DFT results

Formula; Case; Theory; Remark; Isotropic ¹¹B hyperfine coupling a [MHz]; Axial ¹¹B hyperfine coupling b (A∥ = a + 2b) [MHz]
c-boron nitride; B_N, charge 0, spin 1, about Cs symmetry, nucleus: B with 4 N at 1.56 to 1.57 Å, 3.97 Å from the atom with the most spin, mean of 4 alike; HSE06; "the ground state is unsure; in a test radical the isotropic part was over 25% off the all-electron value"; 4.68; 1.09